{"compound": "ordered Al₀.₂₅In₀.₅Ga₀.₂₅As", "space_group": "P4̄2m", "system": "uniaxially strained by +1.6% along [001]", "method": "r²SCAN", "CBM effective mass [m_e]": 0.05}
{"compound": "Nb₂CuAl", "space_group": "Pmmm", "system": "(001) in-plane biaxial strain of +2%", "method": "rev-vdW-DF2", "remark": "without LO-TO splitting", "highest phonon wavenumber at q = 0 (without LO–TO splitting) [cm-1]": 330}
{"compound": "In4Ga2P3As3", "space_group": "Cm", "system": "-2.25% uniaxial strain along [001], other dimensions held", "method": "LDA", "computed bandgap [eV]": 0.2}
{"compound": "ordered W₀.₂₅Mo₀.₇₅N", "space_group": "P6̄m2", "method": "LDA (VWN)", "DOS near E_F (about ±0.2 eV) [states/eV per atom]": 0.374}
{"compound": "CaMn2Pb2", "space_group": "I4/mmm", "system": "spins alternating (110) planes", "method": "LDA (VWN)", "remark": "doubtful: it includes the strain energy of another functional's geometry", "E − E_FM (FM-initialized reference) [meV per Mn atom]": -37.81}
{"compound": "FeCoNi", "space_group": "Imm2", "system": "+1% uniaxial strain along [010]", "method": "PBEsol", "largest Fe–ligand distance in the first coordination shell [Å]": 2.489, "average transverse strain [%]": -0.384}
{"compound": "Zn₂Cd₃Sn₃O₈", "space_group": "P4mm", "method": "optB88-vdW", "remark": "doubtful: it includes the strain energy of another functional's geometry", "E_form [eV atom⁻¹]": -1.1}
{"compound": "Mn₂SbP₂", "space_group": "P6₃/mmc", "method": "vdW-DF2", "remark": "doubtful: it includes the strain energy of another functional's geometry", "E_form [eV atom⁻¹]": 0.3}
{"compound": "ordered CdS₀.₆Se₀.₄", "space_group": "R3m", "method": "PBEsol", "volume per atom [Å^3/atom]": 26}
{"compound": "GeSe", "system": "freestanding sheet", "method": "LDA", "E_vac − E_VBM [eV]": 4.4}
{"compound": "LuTaO₄", "space_group": "P4̄m2", "system": "under an applied pressure of 15 GPa", "method": "PBE", "unit cell dimension a [Å]": 3.511, "lattice parameter c [Å]": 5.201, "ρ [g/cm^3]": 10.88, "average nearest-neighbour interatomic distance [Å]": 2.075, "shortest center-to-vertex distance in the Lu coordination polyhedron [Å]": 2.135, "largest Lu–ligand distance in the first coordination shell [Å]": 2.135, "expt.": "LuTaO4 (phase not stated) at ambient pressure: density = 9.75 g/cm³"}
{"compound": "Nd₂O₂Se", "space_group": "P3̄m1", "system": "(0001) in-plane biaxial strain of -1%", "method": "PET-OMat-S (machine-learned potential)", "ΔE vs. the undeformed cell [meV per atom]": 2.347, "average in-plane normal stress (+ tensile, − compressive) [GPa]": -1.937}
{"compound": "Se", "space_group": "Pmma", "system": "(001) in-plane biaxial strain of +1.5%", "method": "PBE+D3(BJ)", "remark": "doubtful: it relaxed to a cell whose proportions differ from the given one's by over 8%; without LO-TO splitting", "highest phonon wavenumber at q = 0 (without LO–TO splitting) [cm-1]": 173, "expt.": "unstrained Se (trigonal selenium, P3121): highest zone-centre phonon = 237 cm⁻¹ (single crystal, A1, Raman)"}
{"compound": "Re2O4Cl5", "space_group": "P1", "method": "LDA", "magnetic moment per atom [μB/atom]": 0.1}
{"compound": "SnSi6C4Ge3", "space_group": "R3m", "method": "MACE-MPA-0 (machine-learned potential)", "lowest ω_opt(Γ) (< 0 if imaginary) [cm-1]": 16.41}
{"compound": "Nb₂Ru₃Co₃", "space_group": "P4̄m2", "system": "uniaxially strained by -1% along [100]", "method": "PET-OMat-S (machine-learned potential)", "volume per atom [Å^3/atom]": 14}